r²SCAN run on rock salt ClRb finished: isotropic shear modulus μ (Hill approximation) = 8.38 GPa, E_Hill = 21.59 GPa, elastic modulus C11 = 40.92 GPa, elastic modulus C12 = 4.97 GPa, elastic modulus C44 = 4.74 GPa; vs observed: shear modulus 7.8 GPa, Young's modulus 21 GPa (cubic, polycrystal, 293 K), C11 36.34 GPa (NaCl structure, single crystal, 298 K, adiabatic, ultrasonic), C12 6.45 GPa (300 K), C44 4.84 GPa (210 K)